According to r²SCAN+D3(BJ), Ge₄SSe₆Te (P3m1, No. 156) has an elastic constant C33 of 33.63 GPa, an elastic constant C44 of 7.97 GPa and a Poisson's ratio (Hill average) of 0.279.
According to HSE06, K₂Al₂S₃Te (C2, No. 5) (using the Ag₂Al₂S₃Te cell parameters) has a mean electron effective mass of 0.52 electron masses.
According to r²SCAN, Pd₂CuGe (Fm-3m, No. 225) (using the Pd₂CuSn cell parameters) has a mean distance to the nearest neighbour of 2.718 Å and a mean distance from the Ge site to its 8 nearest neighbours of 2.718 Å.
According to r²SCAN+rVV10, ZrV₂Se₄Te₂ (P3m1, No. 156) has a volume of 23.9 Å³ per atom.
At the HSE06 level, La₂ScAlO₆ (R-3, No. 148) shows an onset of strong absorption (10 per μm) of 6.753 eV, a reflectance at 589 nm of 11.55 %, a refractive index at 589 nm of 2.030, an extinction coefficient at 589 nm of 0.000, a refractive index at 193 nm of 2.648 and an extinction coefficient at 193 nm of 0.030.
According to r²SCAN, CaPtGe₂ (R-3m, No. 166) has a computed band gap of 0.00 eV.
According to HISS, InGa3Al3As7 (R3m) has a computed smallest direct gap of 1.566 eV.
At the r²SCAN level, La2YBiSb (Pmc21) shows a volume of 32.7 Å³ per atom.
According to WC, GeIn4STe6 (P-3m1) (-1% biaxial strain in the (0001) plane) has a density of states within about 0.4 eV of the Fermi level of 0.342 states/eV per atom.
At the PBEsol level, Lu₄BiSbS₄ (P4/mmm, No. 123) (remark: without LO-TO splitting) shows a highest zone-center phonon frequency of 340 cm⁻¹.
At the HSE06 level, Al₃B₄Sb₅As₂ (Imm2, No. 44) shows a computed band gap of 0.00 eV.
According to N12, LiCa₂RuO₆ (I4/m, No. 87) has a density of states within about 0.2 eV of the Fermi level of 0.446 states/eV per atom, a spin polarisation near the Fermi level of 51.90 % and a largest spin moment on one atom of 0.497 μB.